orthorhombic GeSi5 (C222, #21), +1.5% biaxial strain in the (001) plane / PBE0 / calculated direct gap Eg,dir 1.606 eV
trigonal PtHfS3Te (P3m1, #156) / r²SCAN+rVV10 / calculated direct gap Eg,dir 1.155 eV
hexagonal InNaAsH (P63mc, #186) / LDA / calculated direct gap Eg,dir 0.812 eV
trigonal Hg2Zn2SeTe3 (P3m1, #156), on the lattice of Cd2Hg2SeTe3 / HSE06 / calculated direct gap Eg,dir 0.247 eV
Sn3As4 (P-43m), at 2 GPa / GW (G0W0 from PBEsol) / calculated direct gap Eg,dir 0.994 eV
rhombohedral Al6InP6Sb (R3m, #160) / LDA (remark: doubtful: the gap is so narrow that the bands may be crossed or inverted) / calculated direct gap Eg,dir 0.666 eV
triclinic C4H6N4O3S2 (P-1, #2) / HSE06+D3(BJ) / calculated direct gap Eg,dir 4.580 eV
C8H6Se2 (P21/c), at 3 GPa / GLLB-SC / calculated direct gap Eg,dir 3.504 eV
monoclinic B2Al3AsSb4 (Cm, #8) / TPSSh / calculated direct gap Eg,dir 0.401 eV
GaAs3Sb4Se4Te8 (Pm), on the lattice of In3GaSb4Se4Te8 / HSE06+D3(BJ) / calculated direct gap Eg,dir 0.322 eV
zinc-blende SiGe (F-43m, #216), -1% uniaxial strain along [001] / HSE06 / calculated direct gap Eg,dir 2.548 eV / directionally averaged hole effective mass (harmonic mean) 0.183 m_e / strain energy 0.800 meV per atom / uniaxial stress σ (positive in tension) -1.215 GPa
triclinic Bi2In4Se9 (P-1, #2) / r²SCAN+rVV10 / calculated direct gap Eg,dir 1.259 eV